First-principles data

LaC<sub>2</sub>IO<sub>6</sub> (C2/c) was studied in r²SCAN, where its valence-band separation E<sub>v1</sub> − E<sub>v2</sub> equals 0.00 eV.
InCd<sub>2</sub>BiO<sub>6</sub> (R3) was studied in r²SCAN, where its valence-band separation E<sub>v1</sub> − E<sub>v2</sub> equals 0.00 eV.
ZrHfCaBaO<sub>6</sub> (F-43m) was studied in r²SCAN, where its valence-band separation E<sub>v1</sub> − E<sub>v2</sub> equals 0.00 eV.
YNaTeS (R3m) was studied in r2SCAN+rVV10, where its valence-band separation E<sub>v1</sub> − E<sub>v2</sub> equals 0.00 eV.
Within r2SCAN+rVV10, C<sub>12</sub>H<sub>8</sub>CdI<sub>2</sub>N<sub>4</sub>O (P2<sub>1</sub>) is found to have a valence-band separation E<sub>v1</sub> − E<sub>v2</sub> of 0.00 eV.
MgAlON (Pca21) was studied in r²SCAN, where its valence-band separation E<sub>v1</sub> − E<sub>v2</sub> equals 0.29 eV.
Within r2SCAN+rVV10, Tl2PrScTe4 (P2/m) is found to have a valence-band separation E<sub>v1</sub> − E<sub>v2</sub> of 0.93 eV.
Within r²SCAN, InTaO4 (C2/m) is found to have a valence-band separation E<sub>v1</sub> − E<sub>v2</sub> of 0.04 eV.
rhombohedral YOCl was studied in r2SCAN+rVV10, where its valence-band separation E<sub>v1</sub> − E<sub>v2</sub> equals 0.35 eV.
Within r²SCAN, Nb<sub>8</sub>SrO<sub>14</sub> (Pbam) is found to have a valence-band separation E<sub>v1</sub> − E<sub>v2</sub> of 0.00 eV.
Cr<sub>4</sub>AgTl<sub>3</sub>O<sub>14</sub> (C2/c) was studied in r²SCAN, where its valence-band separation E<sub>v1</sub> − E<sub>v2</sub> equals 0.00 eV.
Within r²SCAN, PtLi<sub>2</sub>F<sub>6</sub> (P4<sub>2</sub>/mnm) is found to have a valence-band separation E<sub>v1</sub> − E<sub>v2</sub> of 0.00 eV.
Within r²SCAN, SnBaO<sub>2</sub> (P2<sub>1</sub>/c) is found to have a valence-band separation E<sub>v1</sub> − E<sub>v2</sub> of 0.00 eV.
NaTl<sub>3</sub>Se<sub>2</sub>O<sub>8</sub> (P-3m1) was studied in r²SCAN, where its valence-band separation E<sub>v1</sub> − E<sub>v2</sub> equals 0.00 eV.
Cd<sub>3</sub>(C<sub>4</sub>O<sub>4</sub>)<sub>2</sub>(OH)<sub>2</sub> (C2/m) was studied in r2SCAN+rVV10, where its valence-band separation E<sub>v1</sub> − E<sub>v2</sub> equals 0.00 eV.
Within r2SCAN+rVV10, C18H16O2 (P21/c) is found to have a valence-band separation E<sub>v1</sub> − E<sub>v2</sub> of 0.00 eV.
KNb5O13 (Pbcm) was studied in r²SCAN, where its valence-band separation E<sub>v1</sub> − E<sub>v2</sub> equals 0.00 eV.
Within r2SCAN+rVV10, WZ InAs is found to have a valence-band separation E<sub>v1</sub> − E<sub>v2</sub> of 0.00 eV.
C<sub>6</sub>H<sub>7</sub>BrClN (P-1) was studied in r2SCAN+rVV10, where its valence-band separation E<sub>v1</sub> − E<sub>v2</sub> equals 0.07 eV.
Ag2ZnSnTe4 (I-4) was studied in r2SCAN+rVV10, where its valence-band separation E<sub>v1</sub> − E<sub>v2</sub> equals 0.03 eV.
Rb5TaS4F2 (Amm2) was studied in r2SCAN+rVV10, where its valence-band separation E<sub>v1</sub> − E<sub>v2</sub> equals 0.05 eV.
Within r²SCAN, BaAs<sub>2</sub>O<sub>6</sub> (C2/c) is found to have a valence-band separation E<sub>v1</sub> − E<sub>v2</sub> of 0.28 eV.
Within r2SCAN+rVV10, Dy<sub>2</sub>PrTl<sub>3</sub>Te<sub>6</sub> (C2/m) is found to have a valence-band separation E<sub>v1</sub> − E<sub>v2</sub> of 0.90 eV.
Within r²SCAN, Ho<sub>3</sub>Se<sub>4</sub>O<sub>12</sub>F (P6<sub>3</sub>mc) is found to have a valence-band separation E<sub>v1</sub> − E<sub>v2</sub> of 0.11 eV.
Within r²SCAN, K<sub>3</sub>NS<sub>2</sub>O<sub>6</sub>·H<sub>2</sub>O (P-1) is found to have a valence-band separation E<sub>v1</sub> − E<sub>v2</sub> of 0.01 eV.
Within r2SCAN+rVV10, ordered Mg<sub>0.5</sub>Zn<sub>0.5</sub>Te (Pmc2<sub>1</sub>) is found to have a valence-band separation E<sub>v1</sub> − E<sub>v2</sub> of 0.00 eV.
Within r2SCAN+rVV10, ordered ZrI<sub>2.5</sub>Cl<sub>0.5</sub> (Amm2) is found to have a valence-band separation E<sub>v1</sub> − E<sub>v2</sub> of 2.27 eV.
Within r2SCAN+rVV10, C21H30AgF6Sb (R3) is found to have a valence-band separation E<sub>v1</sub> − E<sub>v2</sub> of 0.00 eV.
Within r2SCAN+rVV10, Tl5Ag3(P2S6)2 (C2/c) is found to have a valence-band separation E<sub>v1</sub> − E<sub>v2</sub> of 0.00 eV.
C<sub>10</sub>H<sub>6</sub>F<sub>4</sub>O<sub>4</sub> (P2<sub>1</sub>/c) was studied in r2SCAN+rVV10, where its valence-band separation E<sub>v1</sub> − E<sub>v2</sub> equals 0.00 eV.
C<sub>10</sub>H<sub>10</sub>CdCl<sub>4</sub>N<sub>2</sub> (C2/c) was studied in r2SCAN+rVV10, where its valence-band separation E<sub>v1</sub> − E<sub>v2</sub> equals 0.00 eV.
Au<sub>2</sub>CaF<sub>8</sub> (P4/mcc) was studied in r²SCAN, where its valence-band separation E<sub>v1</sub> − E<sub>v2</sub> equals 0.00 eV.